Computed values

[PET-MAD-S 1.6 (machine-learned potential)] monoclinic TaMoN2 (C2/m): average volume per atom = 10.4 Å^3/atom